We ran r2SCAN meta-GGA on monoclinic Ba8Au2P in #12 and found that its computed band-gap energy is 0.00 eV.
When In6AsSb5 in Amm2 is calculated with HSE06 hybrid DFT, the computed band-gap energy is 0.00 eV.
We ran DFT-LDA on NbW3C4 in Fmm2 and found that its computed band-gap energy is 0.00 eV.
When the (010) surface plane of orthorhombic Ca6Pt5Ag in #65 (d_slab = 7.3 Å) is calculated with HSE06 hybrid DFT, the computed band-gap energy is 0.00 eV.
When cubic BaMgGe in #198 is calculated with HSE06 hybrid DFT, the computed band-gap energy is 0.81 eV.
When triclinic CdBiAsO5 in #2 is calculated with DFT (PBEsol), the computed band-gap energy is 2.94 eV.
When a slab model of the (10-10) surface of Y3PSe2 (roughly 14 Å in thickness, a {211} face of the cubic parent, outermost yttrium substituted with indium) is calculated with HSE06 hybrid DFT, the computed band-gap energy is 0.00 eV.
When a (001) film of VRh (about 13 Å thick (on the ordered crystal's own axes), with Ir for the outermost Rh) is calculated with v2-sregTM, the computed band-gap energy is 0.00 eV.
When monoclinic Sr2CuAsO in #11 is calculated with HSE06 hybrid DFT, the computed band-gap energy is 1.43 eV.
When the (001) surface of SrCaAg in C2/m (21.7 Å film) is calculated with r2SCAN meta-GGA, the computed band-gap energy is 0.00 eV.
When AgInTiS3 in Cmcm is calculated with HSE06 hybrid DFT, the computed band-gap energy is 0.40 eV.
When a (100) film of MgHfZn (about 8 Å thick, with Cd for the outermost Mg) is calculated with HSE12s, the computed band-gap energy is 0.00 eV.